Simulation summary

| crystal | space group | system | functional | calculated largest gap near E_F [eV] | calculated energy gap between occupied and unoccupied states [eV] |
|---|---|---|---|---|---|
| Li2CoGeS4 | Pc, No. 7 | tellurium substitutional on sulfur (site 1 of 4), 1/16 substitution | r2SCAN | 1.280 | 1.280 |
| Mg2AgAlTe4 | I-42m, No. 121 | sulfur substitutional on tellurium, 1/20 substitution | r²SCAN+rVV10 | 2.227 | 2.227 |